crystal & space group & system & method & remark & result \\
\hline
ScGe2VSe6 & Fdd2 & (111) facet & PET-MAD, on structures that it relaxed and DFT didn't & on the second side of (111), O next to Ge, H to Se & energy barrier for dissociating gaseous H2O on the surface from a machine learning force field (MLFF), with structures optimised by the same model 0.50 eV; dissociation barrier of adsorbed H2O (MLIP, on MLIP-relaxed structures) 1.56 eV; energy of the H2O dissociation transition state, optimised and evaluated with a machine-learned interatomic potential 0.50 eV; dissociative adsorption energy of H2O with fragments on neighboring sites, relaxed and evaluated with a machine-learned potential 0.49 eV \\
TlPd7 & P4/mmm & (001) facet & PET-MAD, on structures that it relaxed and DFT didn't & on the Pd side of (001), next to Pd & energy barrier for dissociating gaseous H2O on the surface from a machine learning force field (MLFF), with structures optimised by the same model 0.29 eV; dissociation barrier of adsorbed H2O (MLIP, on MLIP-relaxed structures) 0.77 eV; energy of the H2O dissociation transition state, optimised and evaluated with a machine-learned interatomic potential 0.29 eV; dissociative adsorption energy of H2O with fragments on neighboring sites, relaxed and evaluated with a machine-learned potential -0.29 eV \\
Au3Cu4CaO12 & Im-3 & (110) facet & PET-MAD, on structures that it relaxed and DFT didn't & on the first side of (110), with the saddle 0.99 eV below the gas & energy barrier for dissociating gaseous H2O on the surface from a machine learning force field (MLFF), with structures optimised by the same model 0.00 eV \\